Calculated properties

amorphous HfO2 with 6.7 OH per nm², carrying the product of Ru(dmbd)(CO)3 → Ru(dmbd)(CO)2* + CO, reaction Ru(dmbd)(CO)2* + H2 → Ru(dmbd)(CO)2(H2) (which leaves the surface), 1.19 nm² cell, gas at 10 Pa by transition-state theory on optB88-vdW//r2SCAN+rVV10 (remark: not checked against measurements; one patch of a glass that a learned potential made; the precursor's own reaction is doubtful) => log10 of the net rate per site in s⁻¹, ignoring competing reactions (150 °C) -3.2, log10 of the net rate per site in s⁻¹, ignoring competing reactions (250 °C) -1.5, log10 of the net rate per site in s⁻¹, ignoring competing reactions (350 °C) -0.5, log10 of the net rate per site in s⁻¹, ignoring competing reactions (450 °C) 0.2
bare copper(111), reaction Ru(EtCp)2 → C14H17Ru* + H* (by C-H scission; Ru(EtCp)2 = bis(ethylcyclopentadienyl)ruthenium) at a full inhibitor layer of butyl(dimethylamino)dimethylsilane (bound by SiMe2(nBu)(NMe2) → SiC8H20N* + ½ H2; 1.3 per nm²), less one molecule per cell,, at a gas pressure of 10 Pa, in a 1.48 nm² simulation cell by transition-state theory on r2SCAN+rVV10 (remark: not checked against measurements; an unconfirmed saddle; assumes that the H is carried off; the inhibitors move aside, over an unknown barrier; with estimated vibrations) => log10 of the net rate per site in s⁻¹, ignoring competing reactions (150 °C) -4.4, log10 of the net rate per site in s⁻¹, ignoring competing reactions (250 °C) -3.7, log10 of the net rate per site in s⁻¹, ignoring competing reactions (350 °C) -3.1